Simulation summary

- AlNbTi2B8 [P6/mmm, hexagonal], (0001) facet: r²SCAN work function 4.78 eV